DFT results

clean (0001) facet of Ru, (cyclopentadienyl)tris(dimethylamido)hafnium adsorbed on a full inhibitor layer of butyltrihydroxysilane (bound by Si(nBu)(OH)3 → SiC4H11O3* + ½ H2; 5.1 per nm²), 1.57 nm² cell by r2SCAN+rVV10 (remark: not checked against measurements) -> adsorption energy for molecular (undissociated) adsorption, negative if favourable -0.71 eV
bare Cu(111), (cyclopentadienyl)trimethoxohafnium adsorbed on a full inhibitor layer of acetic acid (bound by AcOH → C2H3O2* + ½ H2; 6.7 per nm²), 1.48 nm² cell by optB88-vdW//r2SCAN+rVV10 (remark: not checked against measurements) -> adsorption energy for molecular (undissociated) adsorption, negative if favourable -0.62 eV
clean (110) facet of Ta, HfCl4 adsorbed on a full inhibitor layer of aniline (bound by aniline → C6H6N* + ½ H2; 2.4 per nm²), less one molecule per cell,, 1.23 nm² cell by rev-vdW-DF2//r2SCAN+rVV10 (remark: not checked against measurements) -> adsorption energy for molecular (undissociated) adsorption, negative if favourable -2.94 eV
amorphous Si3N4 with 4.3×10¹⁴ cm⁻² NH2 and 4.3×10¹⁴ cm⁻² NH, tricarbonyl(trimethylenemethane)ruthenium adsorbed on a full inhibitor layer of phenol (bound by phenol → C6H5O* + H*; 1.7 per nm²), less one molecule per cell,, 1.16 nm² cell by optB88-vdW//r2SCAN+rVV10 (remark: not checked against measurements; one patch of a glass that a learned potential made; the slab has a lower form) -> adsorption energy for molecular (undissociated) adsorption, negative if favourable -0.93 eV
pristine (100) surface of TiN, bis(ethylcyclopentadienyl)ruthenium adsorbed on a full inhibitor layer of 2,2,6,6-tetramethyl-3,5-heptanedione (enol) (bound by Hthd → C11H19O2* + ½ H2; 1.7 per nm²), 1.78 nm² cell by optB88-vdW//r2SCAN+rVV10 (remark: not checked against measurements; its electronic state is in doubt) -> adsorption energy for molecular (undissociated) adsorption, negative if favourable -0.90 eV
dried a-SiO2 with strained, exposed Si sites and 1.4 free OH/nm², bis(ethylcyclopentadienyl)ruthenium adsorbed on a full inhibitor layer of (dimethylamino)trimethylsilane (bound by SiMe3(NMe2) → SiC3H9* + C2H6N*; 0.7 per nm²), 1.45 nm² cell by optB88-vdW//r2SCAN+rVV10 (remark: not checked against measurements; one patch of a glass that a learned potential made; the slab has a lower form) -> adsorption energy for molecular (undissociated) adsorption, negative if favourable -1.35 eV
clean (110) facet of W, MoCl5 adsorbed on a full inhibitor layer of (3-aminopropyl)triethoxysilane (bound by APTES → SiC7H18NO2* + C2H5O*; 1.3 per nm²), less one molecule per cell,, 1.48 nm² cell by r2SCAN+rVV10 (remark: not checked against measurements) -> adsorption energy for molecular (undissociated) adsorption, negative if favourable -7.13 eV
amorphous HfO2 with 6.7 OH per nm², tetrakis(dimethylamido)hafnium adsorbed on a full inhibitor layer of CF3C2H4SH (bound by CF3C2H4SH + OH* → C3H4SF3* + H2O; 3.3 per nm²), 1.19 nm² cell by HSE06-D3(BJ)//r2SCAN+rVV10 (remark: not checked against measurements; one patch of a glass that a learned potential made) -> adsorption energy for molecular (undissociated) adsorption, negative if favourable -0.81 eV
Si(100)-(2×1), with one H on each dimer atom, carrying the product of Ru(chd)(CO)3 → Ru(chd)(CO)2* + CO, H2 adsorbed, 1.18 nm² cell by HSE06-D3(BJ)//r2SCAN+rVV10 (remark: not checked against measurements) -> adsorption energy for molecular (undissociated) adsorption, negative if favourable -0.08 eV
amorphous MoO3 slab with a surface OH density of 4.1 per nm², modeling the native oxide on molybdenum, tricarbonyl(trimethylenemethane)ruthenium adsorbed on a full inhibitor layer of butylphosphonic acid (bound by BuPO3H2 + OH* → PC4H10O3* + H2O; 3.4 per nm²), less one molecule per cell,, 1.46 nm² cell by HSE06-D3(BJ)//r2SCAN+rVV10 (remark: not checked against measurements; a structure isn't fully relaxed; one patch of a glass that a learned potential made; the reference layer relaxed to a lower form) -> adsorption energy for molecular (undissociated) adsorption, negative if favourable -0.60 eV
Co native oxide surface model: wurtzite CoO(0001), 5.7 OH/nm², all bridging, tricarbonyl(trimethylenemethane)ruthenium adsorbed on a full inhibitor layer of 3-hexyne (bound by hexyne + H* → C6H11*; 2.8 per nm²), less one molecule per cell,, 1.40 nm² cell by rev-vdW-DF2//r2SCAN+rVV10 (remark: not checked against measurements; this method nearly closes the oxide's gap) -> adsorption energy for molecular (undissociated) adsorption, negative if favourable -0.47 eV
clean (111) facet of Ir, tetrakis(dimethylamido)hafnium adsorbed, 1.02 nm² cell by r2SCAN+rVV10 -> adsorption energy for molecular (undissociated) adsorption, negative if favourable -4.11 eV